Computed values

- La6RhIr (space group P-31c): r2SCAN meta-GGA ⟨V_Bader⟩(La) 35.2 Å^3, ⟨V_Bader⟩(Rh) 34.9 Å^3, ⟨V_Bader⟩(Ir) 37.2 Å^3
- Ag2HgSnSe2S2 (space group C2): r2SCAN+rVV10 ⟨V_Bader⟩(Ag) 22.6 Å^3, ⟨V_Bader⟩(Hg) 25.9 Å^3, ⟨V_Bader⟩(Sn) 20.2 Å^3, ⟨V_Bader⟩(Se) 30.7 Å^3, ⟨V_Bader⟩(S) 26.6 Å^3
- MgNbNi6 (space group P4/mmm): r2SCAN meta-GGA ⟨V_Bader⟩(Mg) 4.8 Å^3, ⟨V_Bader⟩(Nb) 12.0 Å^3, ⟨V_Bader⟩(Ni) 13.0 Å^3
- K4Ce3VO8 (space group R-3m): r2SCAN+U ⟨V_Bader⟩(K) 18.8 Å^3, ⟨V_Bader⟩(Ce) 17.2 Å^3, ⟨V_Bader⟩(V) 12.3 Å^3, ⟨V_Bader⟩(O) 15.8 Å^3
- SrMoF7 (space group P21): r2SCAN+U ⟨V_Bader⟩(Sr) 16.3 Å^3, ⟨V_Bader⟩(Mo) 8.9 Å^3, ⟨V_Bader⟩(F) 13.0 Å^3
- Cu2Mn2O7 (space group C2/c): r2SCAN+U ⟨V_Bader⟩(Cu) 10.3 Å^3, ⟨V_Bader⟩(Mn) 7.6 Å^3, ⟨V_Bader⟩(O) 14.4 Å^3
- Tb3Au5Zn (space group Cmcm): r2SCAN meta-GGA ⟨V_Bader⟩(Tb) 16.5 Å^3, ⟨V_Bader⟩(Au) 24.6 Å^3, ⟨V_Bader⟩(Zn) 13.2 Å^3
- GdMo5O8 (space group P21/c): r2SCAN+U ⟨V_Bader⟩(Gd) 16.3 Å^3, ⟨V_Bader⟩(Mo) 13.1 Å^3, ⟨V_Bader⟩(O) 12.0 Å^3
- TaO2 (space group I41/a): r2SCAN meta-GGA ⟨V_Bader⟩(Ta) 10.3 Å^3, ⟨V_Bader⟩(O) 12.4 Å^3
- Rb4Ag2BiSb (space group Amm2): r2SCAN+rVV10 ⟨V_Bader⟩(Rb) 31.7 Å^3, ⟨V_Bader⟩(Ag) 35.1 Å^3, ⟨V_Bader⟩(Bi) 53.1 Å^3, ⟨V_Bader⟩(Sb) 50.7 Å^3
- Sr3Rh2Zn9 (space group Immm): r2SCAN meta-GGA ⟨V_Bader⟩(Sr) 18.8 Å^3, ⟨V_Bader⟩(Rh) 21.4 Å^3, ⟨V_Bader⟩(Zn) 19.6 Å^3
- Ba4NpN5 (space group I4): r2SCAN meta-GGA ⟨V_Bader⟩(Ba) 25.8 Å^3, ⟨V_Bader⟩(Np) 16.0 Å^3, ⟨V_Bader⟩(N) 17.1 Å^3
- Mg2NiPd (space group P4/mmm): r2SCAN meta-GGA ⟨V_Bader⟩(Mg) 5.5 Å^3, ⟨V_Bader⟩(Ni) 21.7 Å^3, ⟨V_Bader⟩(Pd) 26.4 Å^3
- LaAuInGa (space group F-43m): r2SCAN meta-GGA ⟨V_Bader⟩(La) 21.3 Å^3, ⟨V_Bader⟩(Au) 26.5 Å^3, ⟨V_Bader⟩(In) 22.8 Å^3, ⟨V_Bader⟩(Ga) 22.1 Å^3
- Na3YBi2Te6 (space group C2/m): r2SCAN+rVV10 ⟨V_Bader⟩(Na) 10.3 Å^3, ⟨V_Bader⟩(Y) 16.6 Å^3, ⟨V_Bader⟩(Bi) 26.0 Å^3, ⟨V_Bader⟩(Te) 47.4 Å^3
- BaGeV2O8 (space group C2/m): r2SCAN meta-GGA ⟨V_Bader⟩(Ba) 25.3 Å^3, ⟨V_Bader⟩(Ge) 5.9 Å^3, ⟨V_Bader⟩(V) 7.6 Å^3, ⟨V_Bader⟩(O) 15.9 Å^3
- MgAl2SnO6 (space group R3): r2SCAN meta-GGA ⟨V_Bader⟩(Mg) 4.6 Å^3, ⟨V_Bader⟩(Al) 3.3 Å^3, ⟨V_Bader⟩(Sn) 9.9 Å^3, ⟨V_Bader⟩(O) 12.7 Å^3
- Zn3BeS4 (space group R3m): r2SCAN meta-GGA ⟨V_Bader⟩(Zn) 12.7 Å^3, ⟨V_Bader⟩(Be) 2.3 Å^3, ⟨V_Bader⟩(S) 26.4 Å^3
- Ca6Pd5Pt (space group Cmmm): r2SCAN meta-GGA ⟨V_Bader⟩(Ca) 13.3 Å^3, ⟨V_Bader⟩(Pd) 29.0 Å^3, ⟨V_Bader⟩(Pt) 31.8 Å^3
- YbFe4Cm3O12 (space group Pm): r2SCAN+U ⟨V_Bader⟩(Yb) 12.3 Å^3, ⟨V_Bader⟩(Fe) 7.3 Å^3, Bader basin volume averaged over Cm sites 16.1 Å^3, ⟨V_Bader⟩(O) 11.9 Å^3
- Co3Si (space group P63/mmc): r2SCAN meta-GGA ⟨V_Bader⟩(Co) 10.4 Å^3, ⟨V_Bader⟩(Si) 11.2 Å^3
- BiSn5Te4 (space group I4/mmm): r2SCAN+rVV10 ⟨V_Bader⟩(Bi) 34.9 Å^3, ⟨V_Bader⟩(Sn) 26.2 Å^3, ⟨V_Bader⟩(Te) 37.0 Å^3
- ordered Ba0.5Sr0.5GaGe (space group P63/mmc): r2SCAN meta-GGA ⟨V_Bader⟩(Ba) 29.0 Å^3, ⟨V_Bader⟩(Sr) 20.1 Å^3, ⟨V_Bader⟩(Ga) 24.4 Å^3, ⟨V_Bader⟩(Ge) 30.0 Å^3
- Ca6SbO8 (space group Fm-3m): r2SCAN meta-GGA ⟨V_Bader⟩(Ca) 12.0 Å^3, ⟨V_Bader⟩(Sb) 11.8 Å^3, ⟨V_Bader⟩(O) 16.9 Å^3